Task: estimate the PBE result for rhombohedral Zn₂HfGeO₆ (space group R3) (remark: doubtful: it includes the strain energy of another functional's geometry).
Answer: ΔE_mix vs. R3c ZnHfO₃ and R3c ZnGeO₃ -5.574 meV/atom